Simulation summary

formula & space group & method & result \\
\hline
YSc3 & Imm2 & r²SCAN & reflectance (450 nm) 57 %; reflectance (550 nm) 55 %; reflectance (633 nm) 54 %; reflectance (650 nm) 53 % \\
Sr$_2$GeTe$_4$ & P2$_1$/m & r2SCAN+rVV10 shifted to the HSE06 gap & theoretical onset above band gap 0.30 eV; onset of direct absorption at 10 per μm 2.13 eV; direct absorption at 589 nm 9.3 per μm; efficiency of an ideal solar cell 0.5 μm thick by direct absorption 20.2 % \\
TlHgCoCl5 & C2/c & r2SCAN+U+rVV10 & net magnetic moment 0.00 μB per atom \\
Hf$_3$Mn$_2$Rh & P4/mmm & r²SCAN & net magnetic moment 0.11 μB per atom \\